{"formula": "polar orthorhombic (Pca21) HfO2 with N on 1.56% of the anion sites and F on 1.56% of the anion sites", "case": "stress-free, Hf32O62NF cell, single domain, axis 1 the long one and 3 along the polarization as counted from fluorite", "xc": "DFT-LDA", "remark": "not checked against measurements", "piezoelectric strain coefficient d33 [pm/V]": -2.2, "piezoelectric strain coefficient d31 [pm/V]": -1.5, "piezoelectric strain coefficient d32 [pm/V]": -1.8, "piezoelectric strain coefficient d15 [pm/V]": -1.6, "piezoelectric strain coefficient d24 [pm/V]": 7.2, "effective piezoelectric coefficient d33,f of a clamped film along c [pm/V]": -3.27}
{"formula": "wurtzite Ga0.75Sc0.25N containing 12.5 at.% boron relative to total cations", "case": "zero external stress, random alloy modelled by one Ga30Sc12B6N48 SQS, no domain walls", "xc": "GGA-PBEsol", "remark": "the same calculation in r2SCAN+rVV10 missed its lab check", "piezoelectric strain coefficient d33 [pm/V]": 14.2, "piezoelectric strain coefficient d31 [pm/V]": -5.3, "piezoelectric strain coefficient d15 [pm/V]": -2.3, "effective piezoelectric coefficient d33,f of a clamped film along c [pm/V]": 8.95}
{"formula": "Er-doped polar orthorhombic Hf0.5Zr0.5O2 (Pca2₁) with Er on 12.5% of cation sites and charge-compensating vacancies on 3.12% of O sites", "case": "stress-free, one Hf14Zr14Er4O62 SQS, monodomain, 1 = long axis, 3 = polarization direction with fluorite as the nonpolar reference", "xc": "r2SCAN+rVV10", "remark": "not checked against measurements; functionals disagree widely", "piezoelectric strain coefficient d33 [pm/V]": -1.3, "effective piezoelectric coefficient d33,f of a clamped film along c [pm/V]": -1.70}
{"formula": "wurtzite Al0.75Sc0.25N containing 25 at.% gallium relative to total cations", "case": "zero external stress, random alloy modelled by one Al24Sc12Ga12N48 SQS, no domain walls", "xc": "HSE", "remark": "the same calculation in r2SCAN+rVV10 missed its lab check", "piezoelectric strain coefficient d33 [pm/V]": 11.5, "piezoelectric strain coefficient d31 [pm/V]": -4.4, "piezoelectric strain coefficient d15 [pm/V]": -2.8, "effective piezoelectric coefficient d33,f of a clamped film along c [pm/V]": 7.25}
{"formula": "wurtzite Al0.67Sc0.33N carrying Si on the cation sublattice at 8.33% site occupancy and C on the anion sublattice at 8.33% site occupancy", "case": "zero external stress, random alloy modelled by one Al28Sc16Si4C4N44 SQS, no domain walls", "xc": "r2SCAN+rVV10", "remark": "this method missed its lab check", "piezoelectric strain coefficient d33 [pm/V]": 23.2, "piezoelectric strain coefficient d31 [pm/V]": -8.1, "piezoelectric strain coefficient d15 [pm/V]": -2.0, "effective piezoelectric coefficient d33,f of a clamped film along c [pm/V]": 13.10}
{"formula": "polar orthorhombic (Pca21) ZrO2 with Zn on 9.38% of the cation sites and compensating vacancies on 4.69% of the O sites", "case": "stress-free, one quasi-random Zr29Zn3O61 cell, single domain, axis 1 the long one and 3 along the polarization as counted from fluorite", "xc": "DFT-LDA", "remark": "not checked against measurements", "piezoelectric strain coefficient d33 [pm/V]": -2.3, "piezoelectric strain coefficient d31 [pm/V]": 1.6, "piezoelectric strain coefficient d32 [pm/V]": -3.5, "piezoelectric strain coefficient d15 [pm/V]": -0.9, "piezoelectric strain coefficient d24 [pm/V]": 12.2, "effective piezoelectric coefficient d33,f of a clamped film along c [pm/V]": -3.10}
{"formula": "polar orthorhombic (Pca21) ZrO2 with 12.5% Ce on the cation sites, the dopants filling adjacent cation planes in turn, normal to the b axis", "case": "0 GPa, relaxed Zr28Ce4O64 supercell, single domain, 1-axis on the long axis, 3-axis on the polarization vector as defined from cubic fluorite", "xc": "GGA-PBEsol", "remark": "not checked against measurements", "piezoelectric strain coefficient d33 [pm/V]": -3.7, "piezoelectric strain coefficient d31 [pm/V]": -0.8, "piezoelectric strain coefficient d32 [pm/V]": -2.3, "piezoelectric strain coefficient d15 [pm/V]": -2.0, "piezoelectric strain coefficient d24 [pm/V]": 10.9, "effective piezoelectric coefficient d33,f of a clamped film along c [pm/V]": -4.81}
{"formula": "polar orthorhombic (Pca21) ZrO2 with Y on 6.25% of the cation sites and compensating vacancies on 1.56% of the O sites", "case": "stress-free, one quasi-random Zr30Y2O63 cell, single domain, axis 1 the long one and 3 along the polarization as counted from fluorite", "xc": "DFT-LDA", "remark": "not checked against measurements", "piezoelectric strain coefficient d33 [pm/V]": -3.5, "piezoelectric strain coefficient d31 [pm/V]": 0.8, "piezoelectric strain coefficient d32 [pm/V]": -3.4, "piezoelectric strain coefficient d15 [pm/V]": -1.0, "piezoelectric strain coefficient d24 [pm/V]": 9.6, "effective piezoelectric coefficient d33,f of a clamped film along c [pm/V]": -4.40}
{"formula": "hexagonal wurtzite AlN containing indium on 16.7% of cation sites, arranged as whole columns along [0001]", "case": "unstrained single-domain Al40In8N48 supercell", "xc": "HSE", "remark": "the same calculation in r2SCAN+rVV10 missed its lab check", "piezoelectric strain coefficient d33 [pm/V]": 5.3, "piezoelectric strain coefficient d31 [pm/V]": -2.3, "piezoelectric strain coefficient d15 [pm/V]": -3.3, "effective piezoelectric coefficient d33,f of a clamped film along c [pm/V]": 3.97}
{"formula": "Sm-doped polar orthorhombic Hf0.5Zr0.5O2 (Pca2₁) with Sm on 18.8% of cation sites and charge-compensating vacancies on 4.69% of O sites", "case": "stress-free, one Hf13Zr13Sm6O61 SQS, monodomain, 1 = long axis, 3 = polarization direction with fluorite as the nonpolar reference", "xc": "r²SCAN", "remark": "not checked against measurements; the polar phase is strongly distorted; a more distorted form of the stress-free polar phase is lower", "piezoelectric strain coefficient d33 [pm/V]": -1.5, "piezoelectric strain coefficient d31 [pm/V]": 1.4, "piezoelectric strain coefficient d32 [pm/V]": -1.4, "piezoelectric strain coefficient d15 [pm/V]": 0.4, "piezoelectric strain coefficient d24 [pm/V]": 10.9, "effective piezoelectric coefficient d33,f of a clamped film along c [pm/V]": -1.65}
{"formula": "charge-compensated W-doped polar orthorhombic HfO2 (Pca2_1) with W on 12.5% and vacancies on 6.25% of the cation sites", "case": "stress-free, one Hf26W4O64 SQS, monodomain, 1 = long axis, 3 = polarization direction with fluorite as the nonpolar reference", "xc": "GGA-PBEsol", "remark": "not checked against measurements; uncertain, as one strain is very soft", "piezoelectric strain coefficient d33 [pm/V]": -2.5, "piezoelectric strain coefficient d31 [pm/V]": -10.9, "piezoelectric strain coefficient d32 [pm/V]": -2.6, "piezoelectric strain coefficient d15 [pm/V]": -12.1, "piezoelectric strain coefficient d24 [pm/V]": 8.1}
{"formula": "orthorhombic Pca2_1 ZrO2 with Y and Ge on 12.5% and 6.25% of the cation sites and compensating V_O on 3.12% of the O sites", "case": "stress-free, one Zr26Y4Ge2O62 SQS, monodomain, 1 = long axis, 3 = polarization direction with fluorite as the nonpolar reference", "xc": "r2SCAN+rVV10", "remark": "not checked against measurements; the polar phase is strongly distorted; functionals disagree widely", "piezoelectric strain coefficient d33 [pm/V]": -2.9, "effective piezoelectric coefficient d33,f of a clamped film along c [pm/V]": -1.88}
{"formula": "wurtzite ZnO co-doped with Li (25% of cation sites) and Al (25% of cation sites)", "case": "zero external stress, random alloy modelled by one Zn24Li12Al12O48 SQS, no domain walls", "xc": "GGA-PBEsol", "remark": "the same calculation in r2SCAN+rVV10 missed its lab check", "piezoelectric strain coefficient d33 [pm/V]": 12.9, "piezoelectric strain coefficient d31 [pm/V]": -6.0, "piezoelectric strain coefficient d15 [pm/V]": -11.8, "effective piezoelectric coefficient d33,f of a clamped film along c [pm/V]": 7.57}
{"formula": "Pca2₁ ZrO2 with 3.12% Ga on cation sites and 1.56% F on anion sites", "case": "stress-free, one Zr31GaO63F SQS, monodomain, 1 = long axis, 3 = polarization direction with fluorite as the nonpolar reference", "xc": "r2SCAN+rVV10", "remark": "not checked against measurements", "piezoelectric strain coefficient d33 [pm/V]": -2.6, "piezoelectric strain coefficient d31 [pm/V]": -3.5, "piezoelectric strain coefficient d32 [pm/V]": -3.1, "piezoelectric strain coefficient d15 [pm/V]": -4.1, "piezoelectric strain coefficient d24 [pm/V]": 9.1, "effective piezoelectric coefficient d33,f of a clamped film along c [pm/V]": -4.53}
{"formula": "orthorhombic Pca2_1 ZrO2 with La and Ti on 12.5% and 6.25% of the cation sites and compensating V_O on 3.12% of the O sites", "case": "stress-free, one Zr26La4Ti2O62 SQS, monodomain, 1 = long axis, 3 = polarization direction with fluorite as the nonpolar reference", "xc": "HSE", "remark": "not checked against measurements; the polar phase is strongly distorted; functionals disagree widely", "piezoelectric strain coefficient d33 [pm/V]": 6.4, "effective piezoelectric coefficient d33,f of a clamped film along c [pm/V]": 4.75}
{"formula": "Cd-doped polar orthorhombic ZrO2 (Pca2₁) with Cd on 6.25% of cation sites and charge-compensating vacancies on 3.12% of O sites", "case": "stress-free, one Zr30Cd2O62 SQS, monodomain, 1 = long axis, 3 = polarization direction with fluorite as the nonpolar reference", "xc": "r²SCAN", "remark": "not checked against measurements", "piezoelectric strain coefficient d33 [pm/V]": -1.0, "piezoelectric strain coefficient d31 [pm/V]": -2.4, "piezoelectric strain coefficient d32 [pm/V]": -3.5, "piezoelectric strain coefficient d15 [pm/V]": -2.6, "piezoelectric strain coefficient d24 [pm/V]": 8.1, "effective piezoelectric coefficient d33,f of a clamped film along c [pm/V]": -2.91}
{"formula": "wurtzite ZnO with Li on 8.33% of the cation sites and Ga on 8.33% of the cation sites", "case": "stress-free, one quasi-random Zn40Li4Ga4O48 cell, single domain", "xc": "HSE", "remark": "the same calculation in r2SCAN+rVV10 missed its lab check", "piezoelectric strain coefficient d33 [pm/V]": 10.6, "piezoelectric strain coefficient d31 [pm/V]": -5.0, "piezoelectric strain coefficient d15 [pm/V]": -9.7, "effective piezoelectric coefficient d33,f of a clamped film along c [pm/V]": 5.82}
{"formula": "wurtzite AlN carrying Si on the cation sublattice at 8.33% site occupancy and C on the anion sublattice at 8.33% site occupancy", "case": "zero external stress, random alloy modelled by one Al44Si4C4N44 SQS, no domain walls", "xc": "DFT-LDA", "remark": "the same calculation in r2SCAN+rVV10 missed its lab check", "piezoelectric strain coefficient d33 [pm/V]": 6.0, "piezoelectric strain coefficient d31 [pm/V]": -2.5, "piezoelectric strain coefficient d15 [pm/V]": -2.9, "effective piezoelectric coefficient d33,f of a clamped film along c [pm/V]": 4.56}
{"formula": "wurtzite ZnO with Na on 4.17% of the cation sites and Ga on 4.17% of the cation sites", "case": "stress-free, one quasi-random Zn44Na2Ga2O48 cell, single domain", "xc": "r2SCAN+rVV10", "remark": "this method missed its lab check", "piezoelectric strain coefficient d33 [pm/V]": 13.0, "piezoelectric strain coefficient d31 [pm/V]": -6.4, "piezoelectric strain coefficient d15 [pm/V]": -14.2, "effective piezoelectric coefficient d33,f of a clamped film along c [pm/V]": 6.20}
{"formula": "polar orthorhombic (Pca21) Hf0.5Zr0.5O2 with Ca on 6.25% of the cation sites and compensating vacancies on 3.12% of the O sites", "case": "stress-free, one quasi-random Hf15Zr15Ca2O62 cell, single domain, axis 1 the long one and 3 along the polarization as counted from fluorite", "xc": "GGA-PBEsol", "remark": "not checked against measurements", "piezoelectric strain coefficient d33 [pm/V]": -1.7, "piezoelectric strain coefficient d31 [pm/V]": -0.7, "piezoelectric strain coefficient d32 [pm/V]": -3.3, "piezoelectric strain coefficient d15 [pm/V]": -2.1, "piezoelectric strain coefficient d24 [pm/V]": 8.1, "effective piezoelectric coefficient d33,f of a clamped film along c [pm/V]": -3.07}
{"formula": "hexagonal wurtzite AlN containing boron on 16.7% of cation sites, arranged as whole columns along [0001]", "case": "unstrained single-domain Al40B8N48 supercell", "xc": "DFT-LDA", "remark": "the same calculation in r2SCAN+rVV10 missed its lab check", "piezoelectric strain coefficient d33 [pm/V]": 6.0, "piezoelectric strain coefficient d31 [pm/V]": -2.4, "piezoelectric strain coefficient d15 [pm/V]": -2.0, "effective piezoelectric coefficient d33,f of a clamped film along c [pm/V]": 4.41}
{"formula": "wurtzite AlN co-doped with Li (8.33% of cation sites) and Ta (8.33% of cation sites)", "case": "zero external stress, random alloy modelled by one Al40Li4Ta4N48 SQS, no domain walls", "xc": "HSE", "remark": "the same calculation in r2SCAN+rVV10 missed its lab check", "piezoelectric strain coefficient d33 [pm/V]": 13.3, "piezoelectric strain coefficient d31 [pm/V]": -4.4, "piezoelectric strain coefficient d15 [pm/V]": -2.3, "effective piezoelectric coefficient d33,f of a clamped film along c [pm/V]": 9.27}
{"formula": "Al-doped polar orthorhombic HfO2 (Pca2₁) with Al on 12.5% of cation sites, compensating vacancies on 3.12% of O sites, and the dopants filling adjacent cation planes normal to b in turn", "case": "0 GPa, relaxed Hf28Al4O62 supercell, single domain, 1-axis on the long axis, 3-axis on the polarization vector as defined from cubic fluorite", "xc": "HSE", "remark": "not checked against measurements", "piezoelectric strain coefficient d33 [pm/V]": -3.2, "piezoelectric strain coefficient d31 [pm/V]": -4.3, "piezoelectric strain coefficient d32 [pm/V]": -0.7, "piezoelectric strain coefficient d15 [pm/V]": -11.5, "piezoelectric strain coefficient d24 [pm/V]": 4.4, "effective piezoelectric coefficient d33,f of a clamped film along c [pm/V]": -4.49}
{"formula": "wurtzite GaN co-doped with Zn (12.5% of cation sites) and Mo (4.17% of cation sites)", "case": "zero external stress, random alloy modelled by one Ga40Zn6Mo2N48 SQS, no domain walls", "xc": "DFT-LDA", "remark": "the same calculation in r2SCAN+rVV10 missed its lab check; the gap is narrow, which makes responses unsure", "piezoelectric strain coefficient d33 [pm/V]": 3.5, "piezoelectric strain coefficient d31 [pm/V]": -1.8, "piezoelectric strain coefficient d15 [pm/V]": -3.1, "effective piezoelectric coefficient d33,f of a clamped film along c [pm/V]": 2.51}